Q: What does HSE give for SnCu₂MgSe₂S₂ (P222) (superlattice with 2/2 periodicity)?
A: The calculated VBM–CBM gap is 0.81 eV.